Simulation summary

[LDA + Landauer transport] Mn at the Σ3 (112)[1-10] symmetric tilt grain boundary in fcc Cu, substituting for Cu, 3.19 solute atoms per nm² (remark: the same calculation in r2SCAN missed its lab check on pure metals' clean boundaries; what a magnetic solute adds depends strongly on the functional; may not be converged): ΔRA relative to the clean boundary = 0.126 fΩ m², specific resistance = 0.227 fΩ m², electron reflection coefficient R (mean) = 20.4 %, area-normalized Landauer conductance = 0.8989 ×10¹⁵ S/m²